Calculations on Ba3BiO (Pm-3m) with PBEsol with spin–orbit coupling yield a superconducting pairing gap of 0.023 meV, a London penetration depth λL of 69 nm, a superconducting coherence length of 3300 nm, a Sommerfeld constant γ including the electron-phonon factor (1 + λ) of 9.0 mJ/(K² mol of formula units), a density of states at the Fermi level for both spins of 0.55 per eV per atom and an unscreened plasma frequency of 3.4 eV.

Calculations on La12Ni6Si (Im-3) with r2SCAN yield a superconducting pairing gap of 1.2 meV, a relative spread of SC gap values of 27 %, a London penetration depth λL of 160 nm, a superconducting coherence length of 14 nm, a Sommerfeld constant γ including the electron-phonon factor (1 + λ) of 110 mJ/(K² mol of formula units) and a density of states at the Fermi level for both spins of 0.99 per eV per atom.